Se3S in P31, I substituting for S, 1 in 9; r2SCAN+D3(BJ); cell spin magnetic moment 1 μ_B; maximum spin magnetic moment on a single atom 0.359 μ_B